Computed values

With PBE+D3(BJ), we obtain for Al_{Nb} in hexagonal WNbO4 [P-6m2] (1 in every 4 substituted) a density of states within about 0.4 eV of the Fermi level of 0.169 states/eV per atom.
Calculations on rhombohedral Au5CuSn6 [R-3] with DFT-PBEsol yield a density of states within about 0.4 eV of the Fermi level of 0.341 states/eV per atom.
With optB88-vdW, we obtain for orthorhombic Si4CGe3 [Amm2] a density of states within about 0.4 eV of the Fermi level of 0.139 states/eV per atom.
Calculations on S_{N} (site 2 of 2) in δ3-MoN (1 in every 16 substituted) with DFT-PBE yield a density of states within about 0.4 eV of the Fermi level of 0.421 states/eV per atom.
Calculations on Hf_{Ta} (site 2 of 2) in monoclinic Ta3Nb2C5 [C2/m] (doped with 16.7% hafnium) with DFT (LDA) yield a density of states within about 0.4 eV of the Fermi level of 0.335 states/eV per atom.
With DFT-r2SCAN, we obtain for cubic HfZrRu2 [Fm-3m] a density of states within about 0.4 eV of the Fermi level of 0.265 states/eV per atom.
Calculations on LaVGe3 [P63/mmc] with DFT-r2SCAN yield a density of states within about 0.4 eV of the Fermi level of 0.444 states/eV per atom.
Calculations on Bi_{W} (site 1 of 7) in monoclinic TaW7N8 [Pm] (1 in every 14 substituted) with DFT-r2SCAN yield a density of states within about 0.4 eV of the Fermi level of 0.312 states/eV per atom.
With DFT-PBEsol, we obtain for B_{C} (site 4 of 6) in trigonal MoSiC2 [P3m1] (1 in every 24 substituted) a density of states within about 0.4 eV of the Fermi level of 0.453 states/eV per atom.
With DFT-PBE, we obtain for vanadium replacing Os in rhombohedral Li2PtOsO6 [R-3] (1 in every 4 substituted) a density of states within about 0.4 eV of the Fermi level of 0.334 states/eV per atom.
With DFT (LDA), we obtain for Mo3VS8 [P-6m2] a density of states within about 0.4 eV of the Fermi level of 0.208 states/eV per atom, a spin polarisation near the Fermi level of -2.60 % and a largest spin moment on one atom of 0.115 μB.
With optB88-vdW, we obtain for a neutral Ti vacancy (8-fold site) in Ti5Ge3 [P63/mcm] (32-atom cell) a density of states within about 0.4 eV of the Fermi level of 0.811 states/eV per atom.